Calculated properties

tetragonal Ba3Ga2O6 [I4/mmm, tetragonal] / r²SCAN / formation energy relative to the convex hull: 80 meV per atom / cohesive energy: 5.16 eV/atom / crystallographic density D_x: 6.33 g/cc